We ran r2SCAN+rVV10 on a neutral vacancy on the Ga sublattice in Ga2S2Se2Sr (Cccm, #66) (42-atom supercell, referenced to the pure elements) and found that its formation energy E_f is 4.72 eV. We ran rev-vdW-DF2 on a 2D form of OSbSe (C2, #5) (4-layer) and found that its ionisation energy is 5.08 eV.